Calculated properties

At the HSE06 hybrid DFT level, Li2ZnSi (lithium zinc silicide) (P-3m1, trigonal) shows a DOS within ~0.4 eV of EF of 0.062 states/eV per atom.

According to HSE06 hybrid DFT, germanium replacing arsenic (GeAs) in Nb3AsTe3 (P63/m, hexagonal) (1/6 substitution) has a DOS within ~0.4 eV of EF of 0.279 states/eV per atom.

At the r2SCAN meta-GGA level, a neutral calcium-on-magnesium antisite (CaMg) in Ca-Mg compound Ca4Mg3 (R-3, rhombohedral) (28-atom host supercell) shows a DOS within ~0.4 eV of EF of 0.860 states/eV per atom.

At the mBEEF level, the Ni-Cu-Al compound Ni4Cu3Al7 (Amm2, orthorhombic) shows a DOS within ~0.4 eV of EF of 0.260 states/eV per atom.

At the DFT-LDA level, MgNi2O4 (magnesium nickel oxide) (C2/m, monoclinic) shows a DOS within ~0.4 eV of EF of 0.528 states/eV per atom, a spin polarization near the Fermi level of 56.72 % and a maximum spin magnetic moment on a single atom of 0.768 μB.

At the r2SCAN+SOC level, SrPt3P (strontium platinum phosphide) (C2/m, monoclinic) shows a DOS within ~0.4 eV of EF of 0.395 states/eV per atom.

According to DFT (PBEsol), the Ru-Ga-Al compound Ru3GaAl2 (Cmmm, orthorhombic) has a DOS within ~0.4 eV of EF of 0.761 states/eV per atom.

At the DFT (PBEsol) level, the Ba-Ag-In compound BaAg2In2 (Cmme, orthorhombic) shows a DOS within ~0.4 eV of EF of 0.604 states/eV per atom.